compound; symmetry; system; functional; S (600 K, doping 1e+18 cm⁻³) [μV K⁻¹]; S (600 K, doping 1e+19 cm⁻³) [μV K⁻¹]; S (600 K, doping 1e+20 cm⁻³) [μV K⁻¹]; S (600 K, doping 1e+21 cm⁻³) [μV K⁻¹]
tetragonal Zn2CdMg2S5; I-4m2; holes; HSE06 with spin–orbit coupling; 719; 520; 324; 146